crystal & method & remark & result & expt. \\
\hline
junction between GaP and AlSb₀.₁₂₅P₀.₈₇₅, pseudomorphic on AlAs₀.₀₆₂₅P₀.₉₃₇₅(001) & HSE06 + spin-orbit coupling & - & electron barrier from the first layer into the second -0.537 eV; hole barrier from the first layer into the second 0.032 eV; calculated first layer's gap 2.112 eV; calculated second layer's gap 1.607 eV & - \\
a-Al₂O₃–crystalline Ta₃Ru interface & r²SCAN & a learned potential made the glass; this method failed its lab check & effective work function 3.829 eV & - \\
CdSnAs₂ (110) (I4̄2d)/CuAlTe₂ (110) (I4̄2d) heterojunction & r2SCAN+rVV10 with dielectric-dependent hybrid r2SCAN band edges & not checked against measurements & valence offset (film less substrate) 0.14 eV; conduction offset (film less substrate) -1.91 eV & - \\
InSb (110) (F4̄3m) covered by Dy (101̄1) (P6₃/mmc) & r2SCAN+rVV10 & - & shortest distance across 2.98 Å; interface dipole -0.99 eV & - \\
junction between Ca0.5Sr0.5ZrO3 and BaSn0.75Zr0.25O3, pseudomorphic on BaSn0.75Zr0.25O3(001) & a dielectric-dependent hybrid + spin-orbit coupling & this method failed a lab check: barrier for electrons & electron barrier from the first layer into the second -1.289 eV & - \\
a-HfO₂–Mg₃W interface & r²SCAN & a learned potential made the glass & work function of the parted electrode 3.479 eV & - \\
LiRhO₂ (0001) (R3̄m) covered by NbB₂ (0001) (P6/mmm) & r2SCAN+rVV10 & - & shortest distance across 2.23 Å; interface dipole 3.59 eV & - \\
CdS (101̄0) (P6₃mc) covered by HgCdTe₂ (001) (P4̄m2) [zincblende (100)] & r2SCAN+rVV10 & - & work of separation 0.36 J/m²; shortest distance across 2.69 Å; interface dipole -0.74 eV & - \\
TiN/6H-SiC (0001̄) metal-semiconductor junction & r²SCAN & - & interface energy 1.04 J/m² & - \\
CdZnTe₂ (100) (P4̄m2) [zincblende (110)] covered by Cu₂MgSiS₄ (010) (Pmn2₁) & r2SCAN+rVV10 & - & work of separation 0.49 J/m²; shortest distance across 2.63 Å; interface dipole 0.00 eV & - \\
Cr(110) on Al2O3(100) (β-gallia structure) & r2SCAN+rVV10 & - & spacing 2.45 Å & - \\
a-HfO₂–crystalline Zr₃AlC₄ interface & r²SCAN & a learned potential made the glass; this method failed its lab check & effective work function 3.481 eV & - \\
VB₂/ZnO (0001̄) metal-semiconductor junction & r²SCAN & - & interface energy 0.53 J/m² & - \\
CdTe (110) (F4̄3m)/HgCdTe₂ (100) (P4̄m2) [zincblende (110)] heterojunction, fit 2 & HSE & not checked against measurements & valence offset (film less substrate) -0.22 eV; conduction offset (film less substrate) 0.63 eV & - \\
Cr (110)/Al-terminated V₂AlC (0001) & r2SCAN+rVV10 & - & work of separation 3.95 J/m²; work of adhesion (at most twice the metal's surface energy) 3.95 J/m²; contact angle 75 degrees; spacing 2.28 Å & - \\
a-HfSiO₄–Co₃Ni interface & r2SCAN with HSE06 band edges & a learned potential made the glass; doubtful & hole barrier 4.221 eV & - \\
MgSiN₂ (100) (Pna2₁)/SrTiO₃ (110) (Pm3̄m) heterojunction & r2SCAN+rVV10 with HSE06 band edges & - & valence offset (film less substrate) 1.46 eV; conduction offset (film less substrate) 3.71 eV & - \\
V/CdTe (110) metal-semiconductor junction & r2SCAN with HSE06 band edges & this method failed a lab check: a barrier's change between two contacts on one III–V crystal; this method failed a lab check: a barrier's change between two nitrides or other such compounds on Si or Ge & electron barrier -0.15 eV; hole barrier 1.39 eV & V on CdTe: Schottky barrier for holes 1.07 eV \\
Li₃As (0001) (P6₃/mmc) covered by YPd₃ (111) (Pm3̄m) & r2SCAN+rVV10 & this method failed a lab check: work of separation & work of separation 1.19 J/m² & - \\
PtGa₂/CdZnTe₂ (001) metal-semiconductor junction & r2SCAN with HSE06 band edges & this method failed a lab check: a barrier's change between two contacts on one III–V crystal; this method failed a lab check: a barrier's change between two nitrides or other such compounds on Si or Ge & electron barrier 0.72 eV; hole barrier 0.76 eV & - \\
PdS₂/PtTe₂ vdW heterojunction & r2SCAN+rVV10 with HSE06 band edges & - & electron barrier from the lower sheet into the upper -0.059 eV & - \\
BaSb₂O₆ (101̄2) (P3̄1m) covered by CuScO₂ (112̄0) (P6₃/mmc) & r2SCAN+rVV10 & - & work of separation 1.46 J/m²; shortest distance across 1.94 Å; interface dipole -0.34 eV & - \\
bilayer FeCl3 & r2SCAN+rVV10 & - & work of separation 0.191 J/m²; shear stiffness 10.3 GPa/nm; gap between the layers' outermost nuclei 3.077 Å & - \\
SrCuAs (112̄0) (P6₃/mmc) covered by Ca₂AsI (0001) (R3̄m) & r2SCAN+rVV10 & - & work of separation 0.46 J/m²; shortest distance across 2.76 Å; interface dipole -0.10 eV & - \\
AuSb₂/3C-SiC (100) metal-semiconductor junction & r2SCAN with HSE06 band edges & this method failed its lab check & electron barrier 0.12 eV; hole barrier 2.10 eV & - \\
GaN with an a-B₀.₈Mg₀.₂O₁.₂N₀.₁₃ overlayer & r2SCAN with hybrid band edges & a learned potential made the glass & hole barrier 1.198 eV & - \\
Pnma SnS(100) on P4mm PbTiO3(210) & r2SCAN+rVV10 & - & work of separation 0.64 J/m²; shortest distance across 2.65 Å; interface dipole -0.34 eV & - \\
Mg₂Si (111) (Fm3̄m) covered by TiB (101) (Pnma) & r2SCAN+rVV10 & - & shortest distance across 2.12 Å; interface dipole 1.09 eV & - \\
junction between Al₀.₁₈₇₅Ga₀.₈₁₂₅As₀.₀₆₂₅P₀.₉₃₇₅ and Al₀.₄₃₇₅Ga₀.₅₆₂₅As₀.₅P₀.₅, pseudomorphic on Al₀.₃₁₂₅Ga₀.₆₈₇₅P(001) & HSE06 + spin-orbit coupling & - & electron barrier from the first layer into the second -0.137 eV; hole barrier from the first layer into the second -0.189 eV; calculated first layer's gap 2.189 eV; calculated second layer's gap 1.862 eV & - \\
crystalline HfYN2 on amorphous ZrO2 with 7 O/nm² between them & r2SCAN with HSE06 band edges & a learned potential made the glass; doubtful & hole barrier 2.338 eV & - \\
junction between In₀.₆₂₅Ga₀.₃₇₅P₀.₄₃₇₅Sb₀.₅₆₂₅ and GaSb, pseudomorphic on GaSb(001) & HSE06 + spin-orbit coupling & - & electron barrier from the first layer into the second 0.357 eV; hole barrier from the first layer into the second -0.266 eV; calculated first layer's gap 0.499 eV; calculated second layer's gap 0.589 eV & - \\
NbB₂ (0001) (P6/mmm) on Sr₃P₄ (100) (Fdd2) & r2SCAN+rVV10 with HSE06 band edges & this method failed a lab check: a barrier's change between two metals on one substrate & electron barrier 0.59 eV; hole barrier 0.91 eV & - \\